DFT results

Formula, Symmetry, Theory, Computed minimum direct band gap [eV]
rhombohedral O6 Sn1 Sr1 Ti2, "R32, no. 155", DFT-HSE06, 2.341
cubic As2 O7 Sn2, "Fd-3m, no. 227", r2SCAN+D3(BJ)-ATM, 2.719
trigonal In1 N3 Sc1 Y1, "P3m1, no. 156", DFT-HSE06, 2.515
rhombohedral As1 B1 In1 P1, "R3m, no. 160", HSEsol+SOC, 0.701